First-principles data

InGaZnO4 (IGZO) [#10], nearest-neighbor Mg_Zn–F_i pair, Ga and Zn ordered in rows, charge -1, atom: O with 2 Ga at 1.81 to 2.02 Å, 1 Mg at 2.06 Å, 1 Zn at 2.09 Å and 1 F at 2.37 Å, 2.1 Å from the defect | PBEsol ΔSCF on r2SCAN geometries (remark: such values missed their lab check) | O 1s XPS chemical shift vs. the equivalent site in the defect-free crystal -0.78 eV | O 1s core-level shift with respect to the site-averaged pristine bulk value -0.69 eV
clean Cu(111), C atom (bonded to H and 2 C; one of 4 alike) of intact adsorbed benzotriazole, surface concentration Γ = 1.14 nm⁻² | r2SCAN ΔSCF on r2SCAN+rVV10 geometries (remark: not checked against measurements) | core-level C 1s binding-energy shift (relative to C bonded to H and 2 C in gaseous benzotriazole, 1.38 and 1.40 Å from its heavy neighbours, after adding the adsorbate-free surface's work function) -1.20 eV | initial-state part of the C 1s shift (relative to C bonded to H and 2 C in gaseous benzotriazole, 1.38 and 1.40 Å from its heavy neighbours, after adding the adsorbate-free surface's work function) 1.54 eV | final-state (screening) part of the C 1s shift (relative to C bonded to H and 2 C in gaseous benzotriazole, 1.38 and 1.40 Å from its heavy neighbours, after adding the adsorbate-free surface's work function) -2.74 eV
OH-terminated α-cristobalite SiO2(101) with 4.9 OH nm⁻² as single silanols, reaction O-H* + GeMe4 → O-GeMe3* + CH4 (first ligand exchange), 1.63 nm² surface cell | transition-state theory on HSE06-D3(BJ)//r2SCAN+rVV10 with a CCSD(T) cluster correction (remark: r2SCAN+rVV10 missed its lab check on barriers) | base-10 logarithm of the forward reaction rate constant (s⁻¹) from the adsorbed complex at 300 °C -4.5 | base-10 logarithm of the forward reaction rate constant (s⁻¹) from the adsorbed complex at 400 °C -2.2
8-formula-unit perovskite SrHfO3 cell containing 2 Y in place of Hf and 1 vacant O site, 0 K clamped monodomain response, lowest-energy atomic arrangement found, zero-stress geometry in Pm, axes a_pc ≤ b_pc ≤ c_pc | DFT-PBEsol (remark: the same calculation in r2SCAN+rVV10 missed its lab check) | ⟨ε_s⟩ 29.3 | ε_s along a 35.5 | static dielectric constant along b 25.9 | zero-frequency relative permittivity for E ∥ c 26.6